Computed values

orthorhombic CaO6Sn2Sr in Imm2, orthorhombic
functional: HISS
calculated energy gap: 4.8 eV

tetragonal MnNaSb in P4/nmm, tetragonal, ε = -1.5% along [100], all other strain components zero
functional: PBEsol+DMFT
calculated energy gap: 1.2 eV

hexagonal CNb2Zn in P63/mmc, hexagonal, (10-10) plane strained biaxially by +2%, remaining dimensions unchanged
functional: DFT (r2SCAN)
calculated energy gap: 0.0 eV

rhombohedral Mg2S2Se3Zn3 in R3m, rhombohedral
functional: hybrid DFT (HSE06)
calculated energy gap: 2.7 eV